Simulation summary

r²SCAN+rVV10 predicts that the reaction Ge-S + H2 → Ge-H + H-S of one molecule with one Ge-S bond in amorphous GeS2 (at one 2.25 Å bond picked for a low transition state, with the attacked Ge bonded to 4 S, and the leaving S to 2 Ge at an angle of 104° to the bond, in the product) (remark: a learned potential made the glass; other bonds change too) has a leaving-group distance d(Ge–S_lg) at the attacked Ge of 3.37 Å, a d(Ge–H) between the attacked atom and the attacking atom from the molecule of 1.53 Å, a distance d(H–H) between the molecule's attacking atom and the atom being transferred of 3.96 Å and a separation between the departing sulfur and the hydrogen being transferred of 1.37 Å.